Simulation summary

r2SCAN+rVV10 gives Zn3Cs2S4 (space group Ibam, #72) an electrons per atom (filled shells, Cs 5p) of 6.0, a band centre from the valence band top (filled shells, Cs 5p) of -7.84 eV, an electrons per atom (filled shells, Zn 3d) of 10, a band centre from the valence band top (filled shells, Zn 3d) of -5.84 eV, an electrons per atom (filled shells, S 3p) of 5.3 and a band centre from the valence band top (filled shells, S 3p) of -1.78 eV. r2SCAN gives ScRhIrZn (space group Pmmm) a mean Bader charge (Sc) of 1.59 e, a mean Bader charge (Rh) of -0.80 e, a mean Bader charge (Ir) of -1.18 e and a mean Bader charge (Zn) of 0.39 e. r2SCAN gives Ni5S4 (space group I-42m) an elastic constant (C11) of 161 GPa, an elastic constant (C12) of 79.3 GPa, an elastic constant (C13) of 96.8 GPa, an elastic constant (C33) of 207 GPa, an elastic constant (C44) of 43.8 GPa and an elastic constant (C66) of 50.4 GPa. r2SCAN gives Al7Au3Sc (space group R-3c, #167) a mean Bader basin volume (Sc) of 12.6 Å³, a mean Bader basin volume (Au) of 36.9 Å³ and a mean Bader basin volume (Al) of 9.8 Å³. r2SCAN gives cubic HoH2 a states at the Fermi level per eV per atom of its element (Ho 5d) of 0.56 and a states at the Fermi level per eV per atom of its element (H 1s) of 0.005. r2SCAN gives Na2UW2O10 (space group P-1) a calculated least direct gap of 2.41 eV and a calculated band gap with spin-orbit coupling of 2.07 eV. r2SCAN+rVV10 gives Bi6GaCa5 (space group C2/m, #12) a permittivity at 633 nm (ε1) of -3.2 and a permittivity at 633 nm (ε2) of 13. r2SCAN predicts that Ni2MoSi3 (space group Pmc2_1, #26) has a mean Bader charge (Mo) of 0.25 e, a mean Bader charge (Ni) of -0.54 e and a mean Bader charge (Si) of 0.28 e.